DFT-PBEsol gives LaYAl2O6 (space group I-42m) (-4.5% uniaxial strain along [001], other dimensions held) a strain-induced change in total energy of 29.35 meV per atom and a uniaxial stress (tension positive) of -21.04 GPa.
MACE-MPA-0 (machine-learned potential) predicts that MgFeO2 (space group Pmmm) (+1% biaxial strain in the (001) plane, other dimensions held) (remark: doubtful) has a strain-induced change in total energy of 1.922 meV per atom and an average in-plane stress (tensile positive) of 2.858 GPa.
rigid-ion Morse (force field) gives 2H delafossite copper aluminum oxide (-2.4% biaxial strain in the (0001) plane) a strain-induced change in total energy of 14.64 meV per atom and an average in-plane stress (tensile positive) of -10.46 GPa.
PET-MAD-S 1.6 (machine-learned potential) gives AgNiAsCl (space group R3m) (-0.75% biaxial strain in the (0001) plane) a strain-induced change in total energy of 0.661 meV per atom and an average in-plane stress (tensile positive) of -0.797 GPa.
rev-vdW-DF2 gives Mg4Se3S (space group Pm-3m) (+2.4% shear strain between [001] and [110]) a strain-induced change in total energy of 1.682 meV per atom and a σ_shear of 1.139 GPa.
EAM (force field) gives hexagonal close-packed ruthenium (-0.8% biaxial strain in the (10-10) plane) a strain-induced change in total energy of 4.026 meV per atom and an average in-plane stress (tensile positive) of -6.264 GPa.
rev-vdW-DF2 predicts that RuO4 (space group P-43n) (+2.4% biaxial strain in the (111) plane) has a strain-induced change in total energy of 0.427 meV per atom and an average in-plane stress (tensile positive) of 0.481 GPa.
SevenNet-0 (machine-learned potential) gives BaSrNbTiO6 (space group P4mm) (-2.4% biaxial strain in the (001) plane) a strain-induced change in total energy of 16.01 meV per atom and an average in-plane stress (tensile positive) of -8.508 GPa.